First-principles data

crystal; symmetry; case; theory; result
Sn₄S₂SeTe; -; two-dimensional crystal; HSE06; calculated Eg 1.10 eV
GeSi₂N₄; No. 74; +1.2% [100] uniaxial strain; PBEsol; calculated Eg 1.78 eV
In₂AlAsSb₂; No. 44; under 3 GPa; PET-OMAD-S (machine-learned potential); cell volume per atom 28.7 Å^3/atom
Fe₂OF₃; No. 38; -; PBEsol; largest atomic spin magnetic moment 3.847 Bohr magnetons